DFT results

## Lu3Ni6Si2 (space group Im-3m), (211) surface, no spin
r²SCAN results
specific surface energy: 2.1 J m⁻²